Sn3Zn2CdN6 (C2)
functional: DFT-HSE06
theoretical min. direct gap: 1.00 eV
theoretical band gap with SOC: 1.00 eV

SnAc2O (P3_121)
functional: DFT-HSE06
theoretical min. direct gap: 0.41 eV

Ba2Sr2Be2(CN2)3N2 (P4/mbm)
functional: DFT-HSE06
theoretical min. direct gap: 3.47 eV
theoretical band gap with SOC: 3.42 eV

TaCu2AgSe4 (Pma2)
functional: DFT-HSE06
theoretical min. direct gap: 2.46 eV

VAg3Se4 (Pmn2_1)
functional: DFT-HSE06
theoretical min. direct gap: 1.28 eV
theoretical band gap with SOC: 1.01 eV

Cu3KSe2 (P-3m1)
functional: DFT-HSE06
theoretical min. direct gap: 2.50 eV

InAsS4 (I-4)
functional: DFT-HSE06
theoretical min. direct gap: 3.31 eV

Al3SbTe3 (R3m)
functional: DFT-HSE06
theoretical min. direct gap: 1.46 eV